{"compound": "CuPt-ordered GaP0.5As0.5", "system": "under 1.5 GPa pressure", "method": "LDA", "remark": "without LO-TO splitting", "highest zone-center phonon frequency [cm-1]": 369}